First-principles data

[HSE03] LiAlTe2 in P3m1: calculated min. direct gap = 1.659 eV
[HSE06] MoSiGe in P3212: calculated min. direct gap = 0.962 eV, orientationally averaged effective hole mass (harmonic average) = 0.493 m0, G_Hill = 148.8 GPa, Young's modulus (Voigt–Reuss–Hill average) = 361.0 GPa, c11 = 398.7 GPa, c12 = 76.38 GPa